Q: What does hybrid DFT (HSE06) give for Pb5Ta4O15 in R-3m?
A: The magnetic moment is 0.0 μ_B/atom.

Q: What does DFT (r2SCAN) give for Lu2IrH2 in I4/mmm?
A: The magnetic moment is 0.0 μ_B/atom.

Task: estimate the DFT (r2SCAN) result for ordered Cs0.25Rb0.25K0.5O in P-3m1.
Answer: magnetic moment 0.0 μ_B/atom

Task: estimate the DFT (PBEsol) result for ScRu3C in Pm-3m.
Answer: magnetic moment 0.0 μ_B/atom

Task: estimate the DFT (r2SCAN) result for CuAl4As3Se2 in I-4m2.
Answer: magnetic moment 0.0 μ_B/atom

Q: What does optB88-vdW give for HfNbTe in P4/nmm?
A: The magnetic moment is 0.0 μ_B/atom.

Q: What does DFT (r2SCAN) give for LaRuP in I41md?
A: The magnetic moment is 0.0 μ_B/atom.

Task: estimate the DFT (r2SCAN) result for LiPt2Al4 in R-3m.
Answer: magnetic moment 0.0 μ_B/atom

Q: What does DFT (PBEsol) give for Ag2AlBS4 in I-4?
A: The magnetic moment is 0.0 μ_B/atom.

Task: estimate the DFT (r2SCAN) result for titanium carbosilicide MAX phase.
Answer: magnetic moment 0.0 μ_B/atom

Task: estimate the hybrid DFT (HSE06) result for Sn2SeS in Pmc21.
Answer: magnetic moment 0.0 μ_B/atom

Task: estimate the DFT (PBEsol) result for KCu4As2 in R-3m.
Answer: magnetic moment 0.0 μ_B/atom

Task: estimate the r²SCAN+rVV10 result for tantalum tetratelluride in P4/mcc.
Answer: magnetic moment 0.0 μ_B/atom

Q: What does r²SCAN+rVV10 give for La6Ge2I3Br4 in C2/m?
A: The magnetic moment is 0.0 μ_B/atom.

Task: estimate the DFT (r2SCAN) result for NiRhIr in Imm2.
Answer: magnetic moment 0.0 μ_B/atom

Q: What does r²SCAN+D4 give for AgScCl4 in P2/c?
A: The magnetic moment is 0.0 μ_B/atom.